formula  case  functional  remark  ⁶⁷Zn quadrupole coupling constant (C_Q) [MHz]  asymmetry parameter of the nuclear quadrupole interaction
amorphous-phase InGaZnO$_{4}$  Zn atom (bonded to 4 O; 1.66 Å from the defect) at an O vacancy (charge 0; the missing O was bonded to 1 In and 3 Zn; nearest metals Zn at 1.7 Å, Zn at 1.9 Å, In at 2.0 Å, Zn at 2.5 Å and Ga at 3.5 Å)  r2SCAN  such values missed their lab check; a learned potential made the glass; it may ionize in a larger cell  -16.9  0.64